Computed values

We ran HSE06 + spin-orbit coupling on electrons in MgHgTe2 (R3m) and found that its Seebeck coefficient at 600 K and a carrier concentration of 1e+18 cm⁻³ is -269 μV/K and its Seebeck coefficient at 600 K and a carrier concentration of 1e+19 cm⁻³ is -110 μV/K.

We ran r²SCAN on K₂Na₄Be₂O₅ (P4₂/mnm, No. 136) and found that its K phonon band center is 142 1/cm, its Na phonon band center is 214 1/cm, its Be phonon band center is 712 1/cm and its O phonon band center is 380 1/cm.